Calculations on a RhIr₂(0 0 1) slab in Immm (4.0 Å film) with DFT (PBEsol) yield a specific surface energy of 3.46 J/m².
Calculations on a ZnScLa₂(1 1 0) slab in P4mm (5.0 Å film) with r2SCAN meta-GGA yield a specific surface energy of 0.85 J/m².
Calculations on the (110) surface of ScHfIrPd in F-43m (4.6 Å film) with r2SCAN+SOC (remark: doubtful: it includes the strain energy of another functional's geometry) yield a specific surface energy of 1.50 J/m².
Calculations on an In₂AsBi(1 1 0) slab in I-42d (6.9 Å film) with HSE06 hybrid DFT (remark: doubtful: it includes the strain energy of another functional's geometry) yield a specific surface energy of 0.41 J/m².
Calculations on the (001) surface of MgHf5Ir6 in Immm (13.0 Å film) with HSEsol (remark: doubtful: it includes the strain energy of another functional's geometry) yield a specific surface energy of 2.42 J/m².
With MS-B86bl, we obtain for an Ag₃Au₂(0 1 0) slab in Immm (6.1 Å film) (remark: doubtful: it includes the strain energy of another functional's geometry) a specific surface energy of 0.97 J/m².
With SG4, we obtain for an Y₂GeSb(0 0 1) slab in Cmcm (6.1 Å film) (remark: doubtful: it includes the strain energy of another functional's geometry) a specific surface energy of 1.25 J/m².
With r2SCAN meta-GGA, we obtain for a Cu₂ThP₂(11-20) slab in P-3m1 (7.9 Å film) a specific surface energy of 1.12 J/m².
With vdW-DF3-opt2, we obtain for a Sn₂Au₃Pd₂(0 0 1) slab in C2/m (7.7 Å film) (remark: doubtful: it includes the strain energy of another functional's geometry) a specific surface energy of 1.07 J/m².
Calculations on a ZnCaAsH(11-20) slab in R-3m (4.1 Å film) with r2SCAN+SOC (remark: doubtful: it includes the strain energy of another functional's geometry) yield a specific surface energy of 0.64 J/m².
Calculations on the (100) surface of YPt3As in I4mm (6.0 Å film) with DFT (PBEsol) yield a specific surface energy of 1.66 J/m².
With HSEsol, we obtain for the (311) surface of IrSn2 in Fm-3m (5.7 Å film) (remark: doubtful: it includes the strain energy of another functional's geometry) a specific surface energy of 1.39 J/m².
With PET-OMat-S (machine-learned potential), we obtain for a CoYGe₂(1 0 0) slab in Cmcm (10.2 Å film) a specific surface energy of 1.15 J/m².
With PET-OMat-S (machine-learned potential), we obtain for a GeSi₆C(11-20) slab in R3m (5.5 Å film) a specific surface energy of 1.10 J/m².
Calculations on an ordered Mg₀.₂Cd₀.₈S(11-20) slab in R3m (8.2 Å film) with r2SCAN meta-GGA yield a specific surface energy of 0.49 J/m².
Calculations on a Zn₂Ni₅As(1 0 0) slab in I4/mmm (7.2 Å film) with DFT (PBEsol) yield a specific surface energy of 1.86 J/m².